{"compound": "the first intermediate in the aqueous cleavage of the Si-O bond of Si(OH)2F-OSiH3 (a cluster model of SiO2) by water (helped by H2PO4⁻)", "system": "3 further explicit waters, etchant at 1 mol/L, associative path; at this point: adduct", "method": "ωB97M-V/SMD//B3LYP-D4", "Si-O WBO (bond to leaving group)": 0.69, "partial charge on the central Si from IAO population analysis [e]": 1.92, "intrinsic atomic orbital (IAO) charge of the departing oxygen [e]": -1.02}
{"compound": "gaseous AgF2⁺", "system": "triplet, cation of: silver difluoride", "method": "ωB97X-D3(BJ)", "remark": "a ground state's spin is unsure", "Hirshfeld atomic charge of Ag [e]": 0.96, "lowest F Hirshfeld atomic charge [e]": -0.11, "highest net charge on an individual fluorine atom from Hirshfeld population analysis [e]": 0.15, "Ag Hirshfeld spin population": 0.47, "lowest Hirshfeld spin population among the fluorine atoms": 0.55, "highest Hirshfeld spin population among the fluorine atoms": 0.98}
{"compound": "amorphous phase of InGaZnO₄ (3 K/ps quench)", "system": "O atom (bonded to 2 In, 1 Ga and 1 Zn; 2.90 Å from the defect) at an O vacancy (charge +2; the missing O was bonded to 3 In and 1 Zn; nearest metals In at 2.2 Å, In at 2.3 Å, In at 2.6 Å, Zn at 2.7 Å and Ga at 3.1 Å)", "method": "HSE06 on r2SCAN geometries", "remark": "such values missed their lab check; a learned potential made the glass", "¹⁷O QCC (C_Q) [MHz]": 2.15}
{"compound": "reaction Mo(Cp)* → Mo* + (Cp)* on Mo/N-terminated β-Mo2N(001)", "method": "RPBE//rev-vdW-DF2", "remark": "this method puts whole depositions too far uphill", "energy of reaction with all species adsorbed separately [eV]": 1.62}
{"compound": "gas-phase reaction HCOOH → H2O + CO", "method": "ωB97M-V//PBE0-D3(BJ)", "remark": "this method missed its lab check on main-group barriers", "enthalpy of activation at 298 K for a single step [kJ mol⁻¹]": 280.7}
{"compound": "gaseous (benzene)(1,3-cyclohexadiene)ruthenium (Ru(C6H6)(chd))", "system": "C atom (bonded to H, 2 C and Ru; C-C 1.41 to 1.42 Å, C-Ru 2.24 Å; one of 6 alike), isolated, in vacuum", "method": "r2SCAN ΔSCF on r2SCAN+rVV10 geometries", "remark": "its lab check passed, but lacked some of these elements", "C 1s binding energy (referenced to the vacuum level, calibrated to one measured line) [eV]": 290.29, "ΔEB(C 1s) relative to C bound to 4 H in CH₄(g) [eV]": -0.55, "initial-state contribution to the carbon 1s chemical shift from carbon with 4 bonded hydrogen neighbours in CH₄ vapour [eV]": 1.26, "final-state relaxation contribution to the C 1s chemical shift from carbon bonded to 4 hydrogen atoms in the free CH₄ molecule [eV]": -1.81}
{"compound": "GaN", "space_group": "P63mc", "system": "Al on Ga's site at the perfect basal screw dislocation, Burgers vector 1/3⟨11-20⟩, line along ⟨11-20⟩, core structure: shuffle set, in the middle of a six-membered ring, one defect per 12.7 Å of line", "method": "HSE06 on r2SCAN geometries", "remark": "not checked against measurements", "ground-state charge of the core-segregated defect with EF at the middle of the band gap [e]": 0.00, "ground-state charge of the defect in bulk material away from the dislocation, EF at the middle of the band gap [e]": 0.00}
{"compound": "Al", "space_group": "Fm3̄m, no. 225", "system": "Mn-Mn pair (Mn on Al's site), 108-site supercell, 3.96 Å apart, on lattice sites 3.99 Å apart, sharing 4 host neighbours, parallel moments", "method": "RPBE on rescaled r2SCAN geometries", "remark": "the same calculation in r2SCAN missed its lab check on indium's pairs in Cu and Ag; takes r2SCAN's k-mesh correction, which is too large for this functional; may not be converged with the k-mesh", "E_bind (> 0 attractive, < 0 repulsive) [eV]": 0.035}
{"compound": "ZrSiTe", "space_group": "P4/nmm, no. 129", "system": "geometry optimized at the r²SCAN level", "method": "HSE06 + Boltzmann transport with a constant mean free path", "remark": "the same calculation in r2SCAN missed its lab check; without dispersion, so weakly bound layers or chains may lie too far apart; so anisotropic that a polycrystal's value can lie far from the mean", "295 K Hall concentration (unsigned, from the mean Hall coefficient) [×10²² cm⁻³]": 0.676, "Hall mobility at 295 K divided by the mean free path in nm [cm²/(V s)]": 3.12}
{"compound": "MnP-type NiSi(010) / 7 atomic planes of N-terminated rock-salt TiN(111) / bcc Mo(110) junction", "system": "bottom layer first, 5, 19 and 20 surface cells matched in that order, strain at most 3%, close-packed rows parallel", "method": "DFT-r2SCAN", "remark": "an idealized interface; a lower structure may exist", "interlayer separation d (lower NiSi/TiN) [Å]": 1.50, "shortest Si–N interatomic distance at the lower NiSi/TiN interface [Å]": 1.73, "shortest Si–Ti interatomic distance at the lower NiSi/TiN interface [Å]": 2.66, "shortest Ni–N interatomic distance at the lower NiSi/TiN interface [Å]": 1.89, "shortest Ni–Ti interatomic distance at the lower NiSi/TiN interface [Å]": 2.70}
{"compound": "gas-phase reaction Rh2Cl2(PF3)4 → Rh2Cl2(PF3)3 + PF3", "method": "ωB97M(2)//PBE0-D3(BJ)", "remark": "not checked against measurements", "reaction enthalpy ΔrH at T = 298 K [kJ mol⁻¹]": 216.3}
{"compound": "gaseous SiMe2(NEt2)", "system": "name: (diethylamido)dimethylsilicon", "method": "ωB97X-D3(BJ)", "Hirshfeld atomic charge of Si [e]": 0.25, "q_Hirshfeld per Me ligand [e]": -0.09, "net Hirshfeld charge on the diethylamide ligand [e]": -0.07, "Si Hirshfeld spin population": 0.67, "Hirshfeld fragment spin population per methyl ligand": 0.09, "integrated Hirshfeld spin density on the diethylamido ligand": 0.15}
{"compound": "NSi₂H₆ neutral loss (HfCl₃(NSi₂H₆)⁻ → HfCl₃⁻, gas phase)", "method": "ωB97M-V//ωB97X-D3(BJ)", "remark": "not checked against measurements", "energy of dissociation at 0 K [eV]": 4.68}
{"compound": "gaseous CHFClI⁺", "system": "doublet, cation of: chlorofluoroiodomethane", "method": "ωB97X-D3(BJ)", "zero-point energy EZP [eV]": 0.561, "lowest harmonic frequency [cm^-1]": 150, "highest ν_harm [cm^-1]": 3186}
{"compound": "the reaction Co(C2H5)Cl* → CoCl* + C2H5* on Al/Co-terminated CoAl(110)", "method": "optB88-vdW//rev-vdW-DF2", "remark": "the same calculation in rev-vdW-DF2 missed its lab check; the program warned about an electronic state", "activation barrier relative to the adsorbed reactant [eV]": 0.23}
{"compound": "an isolated pair of neutral N and Sc atoms", "system": "lowest electronic state found, classical scattering by the repulsive part of the potential, N striking Sc at rest, by laboratory energy", "method": "scalar-relativistic r2SCAN", "remark": "not checked against measurements", "nuclear stopping cross section at 131 eV [eV Å²]": 93.4}
{"compound": "gaseous HfCl(OMe)3", "system": "name: chlorotrimethoxohafnium", "method": "ωB97M-V//ωB97X-D3(BJ)", "ΔE for cation relaxation from the neutral equilibrium structure [eV]": -0.55}
{"compound": "pristine Ru(0001)", "system": "W atom (in F4W; bonded to 4 F, and to Ru of the surface) of the adsorbed product of the step WF5* → WF4* + F* (earlier: WF6 dissociates at its bond to F), at a coverage of 0.99/nm²", "method": "PBEsol ΔSCF on r2SCAN+rVV10 geometries", "remark": "its lab check passed, but had no case like this; its calibration, in a metal, may not carry over; the product may have lower forms; less sure for a transition metal in a compound", "W 4f7/2 XPS peak position on a Fermi-referenced binding-energy scale calibrated with one measured line [eV]": 33.51}
{"compound": "one Mo atom on free-standing pristine monolayer 1H-MoS₂, at 4% biaxial tension", "method": "HSE06+rVV10 on r2SCAN+rVV10 geometries", "remark": "not checked against measurements; may not be converged; assumes that the spin changes freely", "out-of-plane migration barrier through the layer, starting at the deepest site [eV]": 1.49}
{"compound": "glassy Si₂N₂O", "system": "reaction Si-N + H2O → Si-OH + H-N of one molecule with one Si-N bond, encounter complex before reaction at one 1.88 Å bond selected for a low-lying TS, attacked Si centre with 4 N ligands, departing N linked to 3 Si at 89° and 156° to that bond", "method": "r2SCAN+rVV10", "remark": "a learned potential made the glass", "Si–N distance (attacked atom to leaving atom) [Å]": 1.93, "distance from the molecule-derived O to the attacked Si site [Å]": 1.78, "distance between the O of the molecule and the transferred H [Å]": 0.98, "distance between the leaving N and the transferred H [Å]": 2.47}
{"compound": "OH-terminated α-cristobalite SiO₂(101) with 4.9 single Si-OH groups per nm²", "system": "band of the bend of OH bonded to Si (the higher in wavenumber of 2 such; one mode per cell) at the reacting site before the step O-SiH2I* + H2O → O-SiH2(OH)* + HI (earlier: SiH2I2 binds at O-H and loses I as HI), computational cell 1.6 nm² in area", "method": "DFT-PBEsol", "remark": "such values missed their lab check in r2SCAN+rVV10", "harmonic vibrational wavenumber ν̃ [cm^-1]": 901}
{"compound": "amorphous oxide with a metal composition of In:Ga:Zn = 2:1:1", "system": "Ga atom (bonded to 4 O; to 5 O without the defect; 2.25 Å from the defect) at an O vacancy (charge 0; the missing O was bonded to 2 Ga and 1 Zn; nearest metals Zn at 1.5 Å, Ga at 1.6 Å, Ga at 2.3 Å, Ga at 2.5 Å and Ga at 3.4 Å)", "method": "DFT-r2SCAN", "remark": "such values missed their lab check; a learned potential made the glass", "⁷¹Ga quadrupolar coupling constant C_Q [MHz]": 23.6, "ηQ": 0.56}
{"compound": "pre-reactive complex for gas-phase ligand exchange between ZrCl₄ and Zn(C₂H₅)₂ to form Zr(C₂H₅)Cl₃ and Zn(C₂H₅)Cl", "system": "multiplicity: singlet", "method": "PW6B95-D3(BJ)//ωB97X-D3(BJ)", "remark": "not checked against measurements", "H(298 K) − ΣH(free reactants, 298 K) [kJ mol⁻¹]": -32.1}
{"compound": "a-Ga-Zn-O (cation ratio Ga:Zn = 1:5)", "system": "Zn atom (neighbours O at 1.90, 1.98, 1.99 and 2.09 Å; nearest metal Zn at 2.66 Å; 2.4 Å from the defect) at interstitial H (charge 0; as H on metal; nearest metals Zn at 1.7 Å, Zn at 1.8 Å, Zn at 2.4 Å, Zn at 2.7 Å and Zn at 3.4 Å)", "method": "DFT-r2SCAN", "remark": "a learned potential made the glass; the structure isn't a minimum in HSE06; this form is never the stable one in HSE06", "s-orbital spin population in the atom's PAW sphere [electrons]": -0.003, "p-projected spin density integrated over the atomic PAW sphere [electrons]": -0.004, "on-site d spin population (PAW sphere) [electrons]": 0.000}